{"compound": "monoclinic La3Ni8Y", "space_group": "Cm", "system": "neutral nickel vacancy (VNi) (site 1 of 4), 36-atom cell, chemical potentials of the pure elements", "method": "BEEF-vdW", "remark": "doubtful: it includes the strain energy of another functional's geometry", "defect formation enthalpy ΔHf [eV]": 1.77}
{"compound": "Au4AlP10", "space_group": "R3m", "method": "PBEsol", "density of states within about 0.4 eV of the Fermi energy [states/eV per atom]": 0.238}
{"compound": "tetragonal Mo8V", "space_group": "I4/mmm", "method": "SevenNet-0 (machine-learned potential)", "E_form [eV atom⁻¹]": -0.04}
{"compound": "tetragonal Cu2S4SnZn", "space_group": "I-42m", "system": "zinc-site sodium (NaZn), 1/4 substitution", "method": "r²SCAN", "substitution energy E_sub [eV]": 0.15}
{"compound": "tetragonal Ag3Cu2", "space_group": "P4/nmm", "system": "(101) surface, slab thickness = 8.4 Å", "method": "PBEsol", "specific surface energy [J m-2]": 1.38}
{"compound": "rhombohedral Ba2Rh2Zn", "space_group": "R-3m", "system": "(11-20) surface, slab thickness = 8.9 Å", "method": "MACE-MPA-0 (machine-learned potential)", "specific surface energy [J m-2]": 0.52}
{"compound": "CaZnCdTeO6", "space_group": "R3", "method": "PBEsol+D3(BJ)", "reciprocal of the direction-averaged inverse hole effective mass [m_e]": 2.871}
{"compound": "rhombohedral AgF6Rb2Sc", "space_group": "R-3", "system": "scandium-site manganese (MnSc), 1/4 substitution", "method": "r2SCANh", "calculated gap between the highest occupied and lowest unoccupied levels [eV]": 1.916, "total spin moment per cell [μB]": 4, "maximum local spin moment [μB]": 3.486}